Calculated properties

Mn3FeCoPd2Ni (space group C2/m)
functional: GGA-PBEsol
polycrystalline longitudinal sound velocity: 5.194 km/s
speed of sound (shear waves, polycrystal): 2.424 km/s
θ_D^el: 346.0 K

rock salt YN, Br atom occupying a N lattice site (Br_{N}), substituted fraction x = 1/16
functional: r²SCAN
unit cell dimension a: 4.949 angstrom
average distance from the dopant site to its 6 nearest neighbors: 2.690 angstrom
change in cell volume per atom: 3.314 %

RbTlBr3 (space group R-3), neutral Tl vacancy defect (Vac_{Tl}) (site 2 of 2), 40-atom supercell
functional: r²SCAN
average outward movement of the atoms coordinating the defect site: -0.154 angstrom
displacement d_max of the most displaced host atom: 0.638 angstrom

Ba2ScBiO6 (space group R-3), neutral Ba vacancy defect (Vac_{Ba}), 30-atom supercell, referenced to the pure elements
functional: r²SCAN
remark: doubtful: it includes the strain energy of another functional's geometry
defect formation energy: 10.04 eV

RuCo2Ni2Al5 (space group Amm2)
functional: GGA-PBEsol
density of states within about 0.2 eV of the Fermi energy: 0.519 states/eV per atom
spin polarisation near the Fermi level: 5.42 %
maximum local spin moment: 0.259 μB

Cs2Li3At5 (space group C2/m), (010) surface, 4.8 Å film
functional: r²SCAN
ionisation energy: 6.09 eV

TiSi7C8 (space group Cm), B atom occupying a C lattice site (B_{C}) (site 6 of 8), substituted fraction x = 1/16
functional: GGA-PBEsol
calculated ε(lowest unoccupied) − ε(highest occupied): 0.260 eV

Zn7S4Se3 (space group Cm), neutral S self-interstitial (S_{i}), 28-atom supercell, referenced to the pure elements
functional: HSE
defect formation energy: 2.07 eV

MgHg2Te3 (space group Cmc21), (100) slab, 6.9 Å slab
functional: r²SCAN
EA: 3.71 eV

Sc2CrH6 (space group Fm-3m), neutral Li in an interstitial position (Li_{i}), 36-atom supercell, referenced to the pure elements
functional: HSE
remark: doubtful: it includes the strain energy of another functional's geometry
defect formation energy: 0.77 eV

Sr8BiSb5 (space group I-4)
functional: r2SCAN+SOC
density of states within about 0.4 eV of the Fermi energy: 0.657 states/eV per atom

Al8As3PSb4 (space group C2)
functional: GW (G0W0 from r2SCAN)
calculated bandgap: 1.82 eV

KAgHfS3 (space group Cmcm)
functional: GGA-PBEsol
calculated bandgap: 0.87 eV

RhNiCuZn (space group F-43m), Mn atom occupying a Cu lattice site (Mn_{Cu}), substituted fraction x = 1/8
functional: r²SCAN
density of states within about 0.4 eV of the Fermi energy: 0.826 states/eV per atom
spin polarisation near the Fermi level: -35.26 %
total magnetic moment per cell: 8.969 μB
maximum local spin moment: 3.766 μB

Zr2CuGe4 (space group Cmcm), (001) surface, 7.5 Å film
functional: GGA-PBEsol
mean distance to the closest neighbouring atom: 2.564 angstrom
z_max − z_min of the slab's atomic positions: 5.909 angstrom
closest atom–atom distance: 2.326 angstrom

MoAl5 (space group R-3c), As substituting for Al (next to 9 Al and 3 Mo), 1 in 40
functional: r2SCAN+rVV10
density of states within about 0.4 eV of the Fermi energy: 0.274 states/eV per atom